DFT results

[MACE-MPA-0 (machine-learned potential)] tetragonal Al₅Ag₂Ti in I4/mmm, #139, fixed TiCo₂Al₅ cell: stiffness matrix element C44 = 113.8 GPa, ν_VRH = 0.337, longitudinal acoustic velocity (polycrystalline average) = 7.471 km s⁻¹, isotropic aggregate VS = 3.706 km s⁻¹, Debye characteristic temperature from elastic data = 516.6 K
[r2SCAN] Sr2HfFeO6 in Fm-3m: formation energy = -2.94 eV per atom
[GFN1-xTB (tight binding)] Ga6P4SbAs in C222 (remark: without LO-TO splitting): highest-frequency Γ mode without LO–TO splitting = 326 cm⁻¹
[PBEsol] tetragonal Pt₂Co₂Ir in P4/n, #85: formation energy = 0.03 eV per atom
[GFN1-xTB (tight binding)] ZrSi4C5 in P3m1: conduction-band effective mass = 5.02 m₀
[PBEsol] monoclinic Cd₃Sn₂STe₄ in C2/m, #12: formation energy = -0.30 eV per atom
[PET-OMat-S (machine-learned potential)] orthorhombic Pd₃Ni in Cmmm, #65: bulk elastic modulus = 162 GPa
[PBEsol] Zr2N2Te in Immm (remark: doubtful: the gap is so narrow that the bands may be inverted): conduction-band effective mass = 0.30 m₀